Calculated properties

Formula & System & Method & Result \\
\hline
isolated neutral Rb–Bi atom pair & lowest-lying electronic state obtained & scalar-relativistic r2SCAN & highest occupied molecular orbital energy at a separation of 0.8 Å -3.83 eV; highest occupied molecular orbital energy at a separation of 0.9 Å -3.85 eV; highest occupied molecular orbital energy at a separation of 1 Å -3.93 eV; highest occupied molecular orbital energy at a separation of 1.1 Å -3.98 eV; highest occupied molecular orbital energy at a separation of 1.2 Å -3.98 eV; highest occupied molecular orbital energy at a separation of 1.3 Å -3.94 eV \\
an isolated pair of neutral N and Mn atoms & lowest electronic state found & scalar-relativistic r2SCAN & highest occupied molecular orbital energy at a separation of 0.125 Å -3.85 eV; highest occupied molecular orbital energy at a separation of 0.15 Å -3.79 eV; highest occupied molecular orbital energy at a separation of 0.2 Å -3.71 eV; highest occupied molecular orbital energy at a separation of 0.25 Å -3.80 eV; highest occupied molecular orbital energy at a separation of 0.3 Å -3.91 eV; highest occupied molecular orbital energy at a separation of 0.35 Å -3.96 eV \\
an isolated pair of neutral Ne and Sc atoms & lowest electronic state found & scalar-relativistic r2SCAN & highest occupied molecular orbital energy at a separation of 0.9 Å -3.67 eV; highest occupied molecular orbital energy at a separation of 1 Å -3.60 eV; highest occupied molecular orbital energy at a separation of 1.1 Å -3.36 eV; highest occupied molecular orbital energy at a separation of 1.2 Å -3.17 eV; highest occupied molecular orbital energy at a separation of 1.3 Å -3.14 eV; highest occupied molecular orbital energy at a separation of 1.4 Å -3.18 eV \\
isolated neutral Rb–Re atom pair & lowest-lying electronic state obtained & scalar-relativistic r2SCAN & highest occupied molecular orbital energy at a separation of 1.4 Å -3.72 eV; highest occupied molecular orbital energy at a separation of 1.5 Å -3.70 eV; highest occupied molecular orbital energy at a separation of 1.6 Å -3.93 eV; highest occupied molecular orbital energy at a separation of 1.8 Å -3.73 eV; highest occupied molecular orbital energy at a separation of 2 Å -3.57 eV; highest occupied molecular orbital energy at a separation of 2.2 Å -3.24 eV \\
isolated neutral O–K atom pair & lowest-lying electronic state obtained & scalar-relativistic r2SCAN & highest occupied molecular orbital energy at a separation of 0.8 Å -2.23 eV; highest occupied molecular orbital energy at a separation of 0.9 Å -2.14 eV; highest occupied molecular orbital energy at a separation of 1 Å -2.11 eV; highest occupied molecular orbital energy at a separation of 1.1 Å -2.18 eV; highest occupied molecular orbital energy at a separation of 1.2 Å -2.48 eV; highest occupied molecular orbital energy at a separation of 1.3 Å -3.02 eV \\
isolated neutral He–Ga atom pair & lowest-lying electronic state obtained & scalar-relativistic r2SCAN & highest occupied molecular orbital energy at a separation of 2.2 Å -3.15 eV; highest occupied molecular orbital energy at a separation of 2.4 Å -3.16 eV; highest occupied molecular orbital energy at a separation of 2.6 Å -3.16 eV; highest occupied molecular orbital energy at a separation of 2.8 Å -3.17 eV \\
isolated neutral Cu–Sr atom pair & lowest-lying electronic state obtained & scalar-relativistic r2SCAN & highest occupied molecular orbital energy at a separation of 1.2 Å -2.67 eV; highest occupied molecular orbital energy at a separation of 1.3 Å -2.65 eV; highest occupied molecular orbital energy at a separation of 1.4 Å -2.60 eV; highest occupied molecular orbital energy at a separation of 1.5 Å -2.53 eV; highest occupied molecular orbital energy at a separation of 1.6 Å -2.43 eV; highest occupied molecular orbital energy at a separation of 1.8 Å -2.99 eV \\
isolated neutral Ne–Co atom pair & lowest-lying electronic state obtained & scalar-relativistic r2SCAN & highest occupied molecular orbital energy at a separation of 1 Å -3.88 eV; highest occupied molecular orbital energy at a separation of 1.1 Å -3.77 eV; highest occupied molecular orbital energy at a separation of 1.2 Å -3.95 eV; highest occupied molecular orbital energy at a separation of 1.3 Å -3.94 eV; highest occupied molecular orbital energy at a separation of 1.4 Å -3.91 eV; highest occupied molecular orbital energy at a separation of 1.5 Å -4.02 eV \\
an isolated pair of neutral Kr and Ba atoms & lowest electronic state found & scalar-relativistic r2SCAN & highest occupied molecular orbital energy at a separation of 2.4 Å -2.83 eV; highest occupied molecular orbital energy at a separation of 2.6 Å -2.85 eV; highest occupied molecular orbital energy at a separation of 2.8 Å -2.87 eV; highest occupied molecular orbital energy at a separation of 3 Å -2.91 eV; highest occupied molecular orbital energy at a separation of 3.25 Å -2.96 eV; highest occupied molecular orbital energy at a separation of 3.5 Å -3.02 eV \\
isolated neutral Si–Cd atom pair & lowest-lying electronic state obtained & scalar-relativistic r2SCAN & highest occupied molecular orbital energy at a separation of 1.8 Å -5.28 eV; highest occupied molecular orbital energy at a separation of 2 Å -5.07 eV; highest occupied molecular orbital energy at a separation of 2.2 Å -4.88 eV; highest occupied molecular orbital energy at a separation of 2.4 Å -4.74 eV \\
an isolated pair of neutral Mg and Hf atoms & lowest electronic state found & scalar-relativistic r2SCAN & highest occupied molecular orbital energy at a separation of 1.2 Å -3.32 eV; highest occupied molecular orbital energy at a separation of 1.3 Å -3.05 eV; highest occupied molecular orbital energy at a separation of 1.4 Å -3.61 eV; highest occupied molecular orbital energy at a separation of 1.5 Å -3.29 eV; highest occupied molecular orbital energy at a separation of 1.6 Å -3.31 eV; highest occupied molecular orbital energy at a separation of 1.8 Å -3.76 eV \\
isolated neutral Te–Os atom pair & lowest-lying electronic state obtained & scalar-relativistic r2SCAN & highest occupied molecular orbital energy at a separation of 1.5 Å -4.93 eV; highest occupied molecular orbital energy at a separation of 1.6 Å -4.46 eV; highest occupied molecular orbital energy at a separation of 1.8 Å -4.45 eV; highest occupied molecular orbital energy at a separation of 2 Å -4.74 eV; highest occupied molecular orbital energy at a separation of 2.2 Å -5.11 eV \\